Simulation summary

Compound & Space group & Theory & Magnetisation [T] \\
\hline
Mo6Fe6LaSr11O36 & P1 & r2SCAN+U & 0.14 \\